Computed values

At the DFT-PBEsol level, triclinic Mg$_{3}$ZnIn$_{2}$P$_{2}$N$_{8}$ in #1 shows a computed band gap E$_{g}$ of 1.76 eV. According to Hartree-Fock, rhombohedral SnGeSeTe in #160 (+2% biaxial strain in the (10-10) plane, other dimensions held) has a computed lowest direct bandgap of 4.947 eV. At the DFT (LDA) level, Hf2MoS6 in R-3 (at 2 GPa) shows a spin polarization around the Fermi energy of 21.76 % and a largest on-site spin moment of 0.608 Bohr magnetons. At the DFT-PBEsol level, trigonal Rb$_{2}$NaMnH$_{6}$ (rubidium sodium manganese hydride) in #164 shows a C$_{44}$ of 4.44 GPa, a largest on-site spin moment of 2.076 Bohr magnetons, a Poisson's ratio (Voigt–Reuss–Hill average) of 0.233, a polycrystalline longitudinal sound velocity of 3.117 km s⁻¹, a v$_{t}$ (polycrystal) of 1.840 km s⁻¹ and a Debye temperature derived from elastic moduli of 235.2 K. According to DFT-PBEsol, HfFeIr2Co2Ga2 in P-4m2 has a net magnetic moment μ of 0.49 μB per atom. At the PET-OMat-S (machine-learned potential) level, orthorhombic MoVSi (molybdenum vanadium silicide) in #62 (remark: without LO-TO splitting) shows a highest optical phonon frequency at Γ of 480 cm-1. At the DFT (LDA) level, RbNa2Au3BiSb in R3m shows a volume of 25.1 Å³/atom. According to DFT-PBEsol, trigonal Sn$_{5}$Ge$_{10}$Pb in #156 (-2% biaxial strain in the (0001) plane) has a volume of 26.6 Å³/atom.